formula  space group  case  method  remark  result
Zn2MnPN4  Fmm2  -  PBE0  doubtful  calculated largest eigenvalue gap in the neighborhood of the Fermi level 1.910 eV
In2PtHf6  P-62m  neutral In on the Hf site (14-fold site), 27-site supercell  OFR2  -  DOS within ~0.4 eV of EF 0.820 states/eV per atom
V4GaGeC2  P-6m2  -  PET-MAD-S 1.6 (machine-learned potential)  -  atomic volume 11.8 Å³/atom
Ga2B5P6Sb  R3m  neutral P-site vacancy (site 6 of 6), 42-site supercell, all Δμ = 0 relative to the elemental phases  optPBE-vdW  doubtful: it includes the strain energy of another functional's geometry  E_f 0.93 eV
InNb3  Pm-3n  Au at the Nb position, site fraction 1/24  HSE06  -  substitutional energy -0.72 eV
Co8MoTaTi2  Pmm2  Zr at the Ti position (next to 12 Co, 2 Ta and 2 Ti), site fraction 1/4  GGA-PBEsol  -  DOS within ~0.4 eV of EF 1.466 states/eV per atom; near-EF spin polarization -8.77 %; maximum local spin moment 0.361 μ_B
monoclinic VInO4  C2/m  Te at the In position (site 1 of 2), dopant: Te, 25%  HSE06  -  calculated largest eigenvalue gap in the neighborhood of the Fermi level 1.742 eV; calculated HOMO-LUMO gap 1.742 eV; net spin magnetisation per cell 1 μ_B; maximum local spin moment 0.175 μ_B
TiTe  I41md  neutral Te-site vacancy, 36-atom supercell, Ti-rich conditions  MS0  doubtful: it includes the strain energy of another functional's geometry  E_f 2.53 eV
(110) Pd3Ti5 surface  P4/mmm  t_film = 6.1 Å  GGA-PBEsol  -  E_vac − EF 4.06 eV
In2PdZr  Cmcm  -  HISS  -  DOS within ~0.2 eV of EF 0.444 states/eV per atom
PdPtTe3S  -  Cu at the Pt position in a sheet, site fraction 1/4  SCAN+rVV10  doubtful: the cell isn't fully relaxed  substitutional energy 1.60 eV
(110) Al2FeSc surface  P4/mmm  t_film = 6.2 Å  HSE06  -  net spin moment 0.70 μ_B/atom